First-principles data

At the LAK on r²SCAN geometries level, an O atom (bonded to 2 Ga and 1 Zn; 2.69 Å from the defect) at an O vacancy (charge +2; the missing O was bonded to 1 Ga and 2 Zn; nearest metals Zn at 2.1 Å, Zn at 3.1 Å, Zn at 3.3 Å, Zn at 3.4 Å and In at 3.4 Å) in low-density amorphous InGaZnO4 (5.24 g/cm³) (remark: such values missed their lab check; a learned potential made the glass; includes a lasting rearrangement of the glass) shows a ¹⁷O quadrupolar coupling constant C_Q of 4.60 MHz.